Computed values

Compound; Space group; Method; Bulk modulus [GPa]; experimental value
KBa2ReN4; P21; r2SCAN; 52; -
alpha-ZrNBr; -; r2SCAN+rVV10; 43; -
WSe2; P-6m2; r2SCAN+rVV10; 50; WSe2 (P63/mmc): bulk modulus = 72 GPa
orthorhombic Cu₂OSe; Cmcm; r2SCAN; 97; -